First-principles data

Within r²SCAN+rVV10, the reaction Hf(NMe2)4 → C8H23HfN4* + H* (by C-H scission; Hf(NMe2)4 = tetrakis(dimethylamido)hafnium) at a full inhibitor layer of tris(dimethylamino)(methyl)silane (bound by SiMe(NMe2)3 → SiC5H15N2* + C2H6N*; 1.3 per nm²), less one molecule per cell, on W (110), bare (1.48 nm² supercell) is found to have a Bader charge of the reacting W atom at the transition state of 0.21 e, a Bader charge of the reacting C atom at the transition state of 0.11 e and a Bader charge of the reacting H atom at the transition state of -0.15 e.